Calculated properties

| formula | symmetry | case | functional | magnetic moment on the Cr atom [μB] |
|---|---|---|---|---|
| tungsten mononitride (WN) | Pm-3m, cubic | chromium-on-tungsten substitution | optB86b-vdW on r2SCAN geometries | 0.84 |